Calculated properties

Within r2SCAN, PbLaAgCl6 [P3] is found to have an electronic permittivity of 4.38.

Within HSE06+D3, monoclinic SbAsO₃ [Pc] is found to have an electronic permittivity of 4.10, a lowest optical vibration at Γ of 30 cm⁻¹, a highest vibration at Γ, with the longitudinal shift of 854 cm⁻¹ and a birefringence within the layers of 0.196.

hexagonal elpasolite Cs2NaAlF6 [R-3m] was studied in r2SCAN, where its electronic permittivity equals 2.19.

orthorhombic Al₂VO₈P [Amm2] was studied in r2SCAN, where its electronic permittivity equals 3.36, its lowest optical vibration at Γ equals 206 cm⁻¹ and its highest vibration at Γ, with the longitudinal shift equals 1189 cm⁻¹.

Within r2SCAN, CsSbB2O6 [Pna21] is found to have an electronic permittivity of 2.98, a lowest optical vibration at Γ of -7 cm⁻¹ and a highest vibration at Γ, with the longitudinal shift of 1483 cm⁻¹.

Within r2SCAN, Sr2LaNbO6 [P21] is found to have an electronic permittivity of 4.15, a lowest optical vibration at Γ of 73 cm⁻¹, a highest vibration at Γ, with the longitudinal shift of 735 cm⁻¹ and a mean frequency of the polar vibrations of 127 cm⁻¹.

Within r2SCAN, half-Heusler TiIrAs [F-43m] is found to have an electronic permittivity of 16.94, a lowest optical vibration of 200 cm⁻¹, a highest vibration at Γ, with the longitudinal shift of 289 cm⁻¹, a largest principal refractive index of 4.12 and a mean Born charge of Ir of -5.14 e.

Zn2TeS [I-42d] was studied in r2SCAN, where its electronic permittivity equals 6.78, its lowest optical vibration at Γ equals 70 cm⁻¹ and its highest vibration at Γ, with the longitudinal shift equals 317 cm⁻¹.

orthorhombic K₂O₂ [Cmce] was studied in r2SCAN, where its electronic permittivity equals 2.46.

Within r2SCAN, rhombohedral RbSbB₆O₁₂ [R-3] is found to have an electronic permittivity of 2.35.

Nd2TiO5 [Pnma] was studied in r2SCAN, where its electronic permittivity equals 4.21, its lowest optical vibration equals 64 cm⁻¹, its highest vibration at Γ, with the longitudinal shift equals 868 cm⁻¹, its largest principal refractive index equals 2.07 and its largest principal Born charge of Ti equals 5.14 e.

orthorhombic Hf₂N₂S [Immm] was studied in r2SCAN, where its electronic permittivity equals 7.09, its lowest optical vibration at Γ equals 103 cm⁻¹, its highest vibration at Γ, with the longitudinal shift equals 725 cm⁻¹ and its mean frequency of the polar vibrations equals 211 cm⁻¹.